DFT results

formula  space group  method  ΔHf [eV per atom]
Ag2Mn2TaS6  C2/m  r2SCAN  -0.74
Ni2IrSn  P4/mmm, tetragonal  r2SCAN  -0.09
Rb3CdB5O10  P21/c  r2SCAN  -2.40
CaSn3I8  R-3m, rhombohedral  r2SCAN+rVV10  -0.85
K4HfS4  P-1  r2SCAN+rVV10  -1.61
Pd2TiIn  Fm-3m, cubic  r2SCAN  -0.62
Fe7Ir  I4/mmm, tetragonal  r2SCAN  -0.09
Pd5ZnSe  P4/mmm, tetragonal  r2SCAN  -0.34
BaSr6Mg2  C2/m  r2SCAN  0.00
LaPd2  Cmcm, orthorhombic  r2SCAN  -0.84
C32H36N2O4S2  P-1, triclinic  r2SCAN+rVV10  -0.16
CuRh3O6  R3, rhombohedral  r2SCAN  -0.85
LuFe5P3  Pnma, orthorhombic  r2SCAN  -0.61
C6H4ClN3O4  P21, monoclinic  r2SCAN+rVV10  -0.16
LaRhCuP2  I-4m2, tetragonal  r2SCAN  -0.99
Fe14NiIr  Cmmm, orthorhombic  r2SCAN  -0.06